First-principles data

Formula, Symmetry, Functional, Remark, DOS at E_F with SOC [per eV per atom]
hexagonal Bi₂CoHo₆, P-62m, r²SCAN+rVV10, 4f levels left out, 0.60